Calculated properties

Q: What does r²SCAN+rVV10 with HSE06 band edges give for the Pd(111)/zircon-type HfSiO₄(100) interface?
A: The n-type Schottky barrier height is 3.26 eV.

Task: estimate the r²SCAN+rVV10 with HSE06 band edges result for a film of fcc Co(100) on rhombohedral Sr₃P₂O₈(01-15) (remark: this method failed a lab check: a barrier's change between two metals on one substrate).
Answer: n-type Schottky barrier height 2.86 eV and p-type Schottky barrier height 4.67 eV

Task: estimate the r²SCAN+rVV10 with HSE06 band edges result for P42/mnm FeF2(101) on Cmc21 Si2N2O(100).
Answer: valence band offset E_v(FeF₂) − E_v(Si₂N₂O) 2.55 eV and conduction band offset E_c(FeF₂) − E_c(Si₂N₂O) -0.39 eV

Task: estimate the r²SCAN with hybrid band edges result for the InGaP₂–a-Y₂O₃ interface (remark: a learned potential made the glass; this method failed its lab check).
Answer: ΔE_c (Y₂O₃ minus InGaP₂) 1.653 eV and ΔE_v (barrier for holes from InGaP₂ into Y₂O₃) 2.069 eV

Q: What does r²SCAN+rVV10 with HSE06 band edges give for a film of B2 TbMg(100) on rhombohedral CuRhO₂(01-12) (remark: this method failed a lab check: a barrier's change between two metals on one substrate; 4f levels left out)?
A: The n-type Schottky barrier height is 0.83 eV and the p-type Schottky barrier height is 1.46 eV.

Q: What does r²SCAN with HSE06 band edges give for the AuGa₂/AlGaN₂(000-1) metal-semiconductor junction (remark: this method failed its lab check)?
A: The n-type Schottky barrier height is 2.02 eV and the p-type Schottky barrier height is 2.16 eV.

Q: What does HSE06 give for the tetragonal CuGaSe₂(110)/cubic GaAs(110) interface (remark: this method missed its lab check)?
A: The conduction band offset E_c(CuGaSe₂) − E_c(GaAs) is -0.22 eV.

Q: What does r²SCAN+rVV10 with HSE06 band edges give for the tetragonal Rb₂HgO₂(001)/cubic RuS₂(100) interface?
A: The valence band offset E_v(Rb₂HgO₂) − E_v(RuS₂) is 1.15 eV and the conduction band offset E_c(Rb₂HgO₂) − E_c(RuS₂) is 2.80 eV.